Calculated properties

Calculations on NaNb(BO$_{3}$)$_{2}$ (space group R$\bar{3}$) with DFT-r2SCAN yield a net moment of 0.00 μB/atom.
Calculations on Nb3TeSe2Cl3 (space group Cm) with r2SCAN+rVV10 yield a net moment of 0.00 μB/atom.
With DFT-PBE, we obtain for Hg$_{2}$AsCl$_{2}$ (space group C2/m) a net moment of 0.00 μB/atom.
With DFT-PBE, we obtain for V$_{2}$CAs MAX phase a net moment of 0.00 μB/atom.
Calculations on iron diboride (space group P6/mmm) with DFT-r2SCAN yield a net moment of 1.10 μB/atom.
With PBE+U, we obtain for Ac$_{2}$NiPdO$_{6}$ (space group R$\bar{3}$) a net moment of 0.00 μB/atom.
With DFT-r2SCAN, we obtain for Ni3Pd3BAs2 (space group P-62m) a net moment of 0.00 μB/atom.
Calculations on hexagonal perovskite rubidium nickel chloride with DFT-PBE yield a net moment of 0.00 μB/atom.
With r2SCAN+rVV10, we obtain for TlAcSe$_{2}$ (space group Fm$\bar{3}$m) a net moment of 0.00 μB/atom.
Calculations on CrWF$_{6}$ (space group R$\bar{3}$) with r2SCAN+rVV10 yield a net moment of 0.75 μB/atom.
Calculations on Na(H$_{2}$SO$_{4}$)(HSO$_{4}$) (space group P1) with r2SCAN+rVV10 yield a net moment of 0.00 μB/atom.
With DFT-PBE, we obtain for silver hexafluorotantalate (space group P4$_{2}$/mcm) a net moment of 0.00 μB/atom.
With DFT-HSE06, we obtain for ThZrO$_{4}$ (space group P2$_{1}$/m) a net moment of 0.00 μB/atom.
With r2SCAN+rVV10, we obtain for ferric titanate (space group Cc) a net moment of 0.00 μB/atom.
Calculations on Ca$_{2}$Cr$_{2}$Si$_{2}$C (space group I4/mmm) with r2SCAN+rVV10 yield a net moment of 0.57 μB/atom.
With DFT-r2SCAN, we obtain for Na$_{2}$CuO$_{2}$ (space group Immm) a net moment of 0.00 μB/atom.